Calculated properties

Q: What does SevenNet-0 (machine-learned potential) give for Sr₅Bi₂OTe (P4/mmm)?
A: The ΔE_f is -1.53 eV per atom.